First-principles data

Within HSE06 hybrid DFT, calcium on the hafnium site next to sulfur on the oxygen site in monoclinic HfO2 (space group No. 14) (charge +1, spin 1/2, on the O site with 3 Hf at a mean 2.08 Å, about C1 symmetry, nucleus: O with 4 Hf at 2.12 to 2.28 Å, 2.82 Å from the atom with the most spin) (remark: this charge is never the stable one) is found to have a ¹⁷O A_iso of -4.43 MHz, a ¹⁷O anisotropic HFCC A_aniso (A∥ = A_iso + 2A_aniso) of -2.01 MHz, a ¹⁷O quadrupole coupling constant of -0.97 MHz, an electric field gradient asymmetry parameter of 0.46, a Voronoi spin population of the atom of 0.012 electrons and a PAW-sphere s spin population of the atom of 0.001 electrons.